First-principles data

DFT (PBEsol) predicts that Al2PAs [P-4m2] (+2% axial strain in the [110] direction) has a cell parameter a of 3.970 Å, a c lattice constant of 11.07 Å, a mass density of 3.045 g/cm^3, an average nearest-neighbour interatomic distance of 2.412 Å, a minimum distance from P to its nearest neighbors of 2.390 Å and a largest P–ligand distance in the first coordination shell of 2.391 Å.
DFT (PBE) gives R8 Si [R-3] (-1% uniaxial strain along [0001]) a cell parameter a of 9.476 Å, a c lattice constant of 5.607 Å, a mass density of 2.567 g/cm^3, an average nearest-neighbour interatomic distance of 2.367 Å, a minimum distance from Si to its nearest neighbors of 2.362 Å and a largest Si–ligand distance in the first coordination shell of 2.427 Å. In experiments on unstrained Si (Fd-3m), the density is 2.33 g/cm³ (bulk).
DFT (r2SCAN) predicts that PdCoGe4 [R-3m] (at 10 GPa) has a cell parameter a of 3.935 Å, a c lattice constant of 20.38 Å, a mass density of 8.312 g/cm^3, an average nearest-neighbour interatomic distance of 2.389 Å and an average distance from the Ge site to its first coordination shell of 2.587 Å.
PBE+U predicts that CaMn2As2O10 [Fddd] has a cell parameter a of 7.473 Å, a b-axis length of 11.72 Å and a c lattice constant of 16.95 Å.